First-principles data

PBEsol ΔSCF on r2SCAN+rVV10 geometries predicts that a surface O atom (bonded to 3 Hf, and to Ti of the adsorbate; 1.1 Å below the adsorbate-free surface's top heavy atom) beside the adsorbed product of the step O-H* + O-Ti(OiPr)3* → (O)2Ti(OiPr)2* + iPrOH (earlier: Ti(OiPr)4 binds at O-H and loses OiPr as iPrOH) on hydroxylated (-111) face of monoclinic-phase HfO<sub>2</sub> bearing 2.3 terminal and 2.3 bridging OH groups per square nanometer (adsorbed at a surface density of 0.76 × 10¹⁴ per cm²) (remark: its lab check passed, but had no case like this; the product may have lower forms) has a core-level O 1s binding energy (from the vacuum level of the adsorbate-free surface, calibrated to one measured line) of 535.30 eV and a core-level O 1s binding-energy shift (relative to the substrate's own line) of -0.04 eV.
HSE06 ΔSCF on r2SCAN+rVV10 geometries gives a surface O atom (bonded to H and Si, and to Co of the adsorbate; level with the adsorbate-free surface's top heavy atom) beside the adsorbed product of the step O-Co(C5H5)* + HCOOH → O-Co(O2CH)* + CpH (earlier: CoCp2 binds at O-H and loses Cp as CpH) on low-cristobalite SiO<sub>2</sub> (101) facet terminated by single silanols at 4.9/nm² (adsorbed at a surface density of 0.61 × 10¹⁴ per cm²) (remark: its lab check passed, but had no case like this; the product may have lower forms) a core-level O 1s binding energy (from the vacuum level of the adsorbate-free surface, calibrated to one measured line) of 539.69 eV and a core-level O 1s binding-energy shift (relative to the substrate's own line) of 1.73 eV.